Task: estimate the hybrid DFT (HSE06) result for Be on Ga's site next to a vacancy of As in zinc-blende GaAs [F-43m] (charge +1, spin 1/2, about Cs symmetry, nucleus: As with 4 Ga at 2.45 to 2.46 Å, 6.19 Å from the atom with the most spin) (remark: this charge is never the stable one; the isotropic part lacks core polarization; in a test radical the isotropic part was over 25% off the all-electron value).
Answer: smallest-magnitude principal value of the ⁷⁵As hyperfine tensor 24.8 MHz, ⁷⁵As hyperfine principal component A_2 (ordered by magnitude) 25.7 MHz and principal HFCC A(⁷⁵As), greatest in magnitude 38.3 MHz